r2SCAN predicts that Fe on Al's site at the Al core of the 30° Shockley partial in AlAs (space group F-43m) (Burgers vector 1/6⟨112⟩, line along ⟨110⟩, glide plane (111), core structure: glide set, with its core atoms paired along the line, one defect per 16.1 Å of line) has a shortest interatomic distance from Fe in the bulk crystal (charge state -1) of 2.45 Å, a Löwdin charge of Fe in the bulk, charge state -1 of 0.98 e and a Hirshfeld moment on the Fe atom in the bulk crystal (q = -1) of 3.38 μ_B.

r2SCAN predicts that an extra Fe atom in organosilicate glass (SiCOH) with CH2 as a quarter of its bridges (q = 0, average of the lowest-energy sites of the cells) (remark: this method missed its lab check; the glass is a bond-switching model) has a dNN of Fe of 1.62 Å.